Simulation summary

Formula  Space group  System  Theory  Result
YRhP (yttrium rhodium phosphide)  P6̄2m  -  PBEsol+DMFT  largest paramagnetic-state d-shell local moment at long times 0.122 μB; largest instantaneous d-shell magnetic moment 1.214 μB; m*/m_band 1.106
hexagonal niobium disilicide  -  -  PBEsol+DMFT  largest paramagnetic-state d-shell local moment at long times 0.093 μB; largest instantaneous d-shell magnetic moment 1.712 μB; m*/m_band 1.065
Ta₂MoSi₆ (tantalum molybdenum silicide)  C222  -  PBEsol+DMFT  largest paramagnetic-state d-shell local moment at long times 0.069 μB; largest instantaneous d-shell magnetic moment 1.707 μB; m*/m_band 1.025
dinickel silicide  P6̄2m  -  PBEsol+DMFT  largest paramagnetic-state d-shell local moment at long times 0.047 μB; largest instantaneous d-shell magnetic moment 0.976 μB; m*/m_band 1.237
D019 WCo3  P63/mmc  -3% biaxial strain in the (0001) plane  PBEsol+DMFT  largest paramagnetic-state d-shell local moment at long times 0.209 μB; largest instantaneous d-shell magnetic moment 1.442 μB; m*/m_band 1.482
TiSeTe  P3̄m1  -  PBEsol+DMFT  largest paramagnetic-state d-shell local moment at long times 0.109 μB; largest instantaneous d-shell magnetic moment 1.511 μB; m*/m_band 1.155
LuTiSbO6  P312  -  PBEsol+DMFT  largest paramagnetic-state d-shell local moment at long times 0.000 μB; largest instantaneous d-shell magnetic moment 1.146 μB
LuAlNb₂O₈ (lutetium aluminum niobium oxide)  Cm  on the lattice of LuGaNb2O8  PBEsol+DMFT  largest paramagnetic-state d-shell local moment at long times 0.000 μB; largest instantaneous d-shell magnetic moment 1.375 μB